crystal & theory & remark & adatom adsorption energy E_ads (gas-phase atom as zero, negative if bound) [eV] \\
\hline
a single W adatom on Ru(0001) with Ir in a quarter of its top layer & GGA-PBEsol & the same calculation in r2SCAN+rVV10 missed its lab check on metal adatoms; the added element's arrangement is assumed & -7.550 \\
individual S atom on the (110) surface of Rh & GGA-PBEsol & not checked against measurements & -6.196 \\
isolated Re adatom on monolayer-H-covered diamond(111), one H bonded to each top C atom & r2SCAN+rVV10 & this method missed its lab check on metal adatoms; the adatom is metastable, as it's lower once it enters or rearranges the surface; it has partly or wholly broken a bond of the surface & -0.611 \\
W/Al(111) (single adatom, 1.5% biaxial compression) & GGA-PBEsol & the same calculation in r2SCAN+rVV10 missed its lab check on metal adatoms; the adatom is metastable, as it's lower once it enters or rearranges the surface & -4.707 \\
individual In atom on the (100) surface of Pd & r2SCAN+rVV10 & this method missed its lab check on metal adatoms; the slab's magnetism may be an artefact & -4.414 \\
single Ge adatom on monolayer MoSe2 & GGA-PBEsol & not checked against measurements; functionals disagree on its spin & -1.329 \\
single Mg_ad on Si(111) with all top-layer Si atoms singly H-terminated & r2SCAN+rVV10 & this method missed its lab check on metal adatoms & -0.107 \\
Cu/Ag(111) (single adatom, 3% biaxial compression) & RPBE & the same calculation in r2SCAN+rVV10 missed its lab check on metal adatoms & -1.831 \\
Ni/Cu(111) (single adatom, 3% biaxial compression) & GGA-PBEsol & the same calculation in r2SCAN+rVV10 missed its lab check on metal adatoms; functionals disagree on its spin & -3.661 \\
individual Zr atom on the (111) surface of Pt & r2SCAN+rVV10 & this method missed its lab check on metal adatoms; the program warned about an electronic state & -8.061 \\
a single Au adatom on W(110) under 3% of biaxial tension & GGA-PBEsol & the same calculation in r2SCAN+rVV10 missed its lab check on metal adatoms & -4.226 \\
Ta/Au(111) (single adatom, 3% biaxial compression) & RPBE & the same calculation in r2SCAN+rVV10 missed its lab check on metal adatoms; a lower site may have been missed; the adatom is metastable, as it's lower once it enters or rearranges the surface; functionals disagree on its spin & -4.603 \\